Simulation summary

Sr2Ru3O8 in C2/m by DFT (r2SCAN) → density 5.60 g/cm^3, formation energy with respect to competing phases 39 meV atom⁻¹, atomization energy per atom 5.29 eV per atom
PrMg2Ni8Pd in R-3m by DFT (r2SCAN) → density 7.64 g/cm^3, formation energy with respect to competing phases 48 meV atom⁻¹, total density of states (TDOS) at E_F 0.64 per eV per atom
Ba4BiAsO in I4mm by r²SCAN+rVV10 → density 5.74 g/cm^3, formation energy with respect to competing phases -5 meV atom⁻¹, atomization energy per atom 4.25 eV per atom
NaZr3Te6 in P-3m1 by rev-vdW-DF2 → density 6.06 g/cm^3, formation energy with respect to competing phases -2 meV atom⁻¹, total density of states (TDOS) at E_F 0.38 per eV per atom
Cu2Ga2SeS3 in C2 by DFT (r2SCAN) → density 4.74 g/cm^3, formation energy with respect to competing phases 5 meV atom⁻¹, atomization energy per atom 3.77 eV per atom
Tl3PbBi in C2/m by r²SCAN+rVV10 → density 11.24 g/cm^3, formation energy with respect to competing phases 22 meV atom⁻¹, atomization energy per atom 2.55 eV per atom, total density of states (TDOS) at E_F 0.43 per eV per atom
ordered W0.875Mo0.125 in Im-3m by DFT (r2SCAN) → density 18.06 g/cm^3, formation energy with respect to competing phases 8 meV atom⁻¹, atomization energy per atom 7.67 eV per atom, total density of states (TDOS) at E_F 0.38 per eV per atom
ZrFe6Al6 in Immm by DFT (r2SCAN) → density 5.48 g/cm^3, formation energy with respect to competing phases -13 meV atom⁻¹, atomization energy per atom 4.60 eV per atom, total density of states (TDOS) at E_F 0.45 per eV per atom
NbTe2 in P2_1/m, NSP calculation by r²SCAN+rVV10 → density 7.00 g/cm^3, atomization energy per atom 4.41 eV per atom, total density of states (TDOS) at E_F 0.606 per eV per atom [experiment: NbTe2 (C2/m): density = 7.6 g/cm³]
Ba3Tl2 in I4/mmm by rev-vdW-DF2 → density 6.46 g/cm^3, formation energy with respect to competing phases 8 meV atom⁻¹, total density of states (TDOS) at E_F 0.93 per eV per atom
In4S5 in C2/m by DFT (r2SCAN) → density 4.70 g/cm^3, formation energy with respect to competing phases 42 meV atom⁻¹, atomization energy per atom 3.41 eV per atom
Ni5Si3 in P6_3/mcm by DFT (r2SCAN) → density 7.05 g/cm^3, formation energy with respect to competing phases 38 meV atom⁻¹, atomization energy per atom 5.14 eV per atom, total density of states (TDOS) at E_F 0.38 per eV per atom
Zr3Bi2Te in Cmcm by DFT (r2SCAN) → density 9.15 g/cm^3, formation energy with respect to competing phases 2 meV atom⁻¹, atomization energy per atom 4.65 eV per atom, total density of states (TDOS) at E_F 0.16 per eV per atom
Ba2YInSe5 in Cmc21 by r²SCAN+rVV10 → density 5.42 g/cm^3, formation energy with respect to competing phases -9 meV atom⁻¹, atomization energy per atom 4.71 eV per atom
β-GaAlO3 by r²SCAN+rVV10 → density 4.92 g/cm^3, formation energy with respect to competing phases 6 meV atom⁻¹, atomization energy per atom 5.82 eV per atom
Sc5SnS4 in C2/m by DFT (r2SCAN) → density 4.09 g/cm^3, formation energy with respect to competing phases 82 meV atom⁻¹, atomization energy per atom 5.29 eV per atom, total density of states (TDOS) at E_F 0.47 per eV per atom